DFT results

formula	symmetry	system	theory	net spin magnetic moment per cell [μ_B]	maximum atom-resolved spin moment [μ_B]
SnSi4C5	P3m1	neutral C interstitial, 30-atom cell	SCAN	2	0.388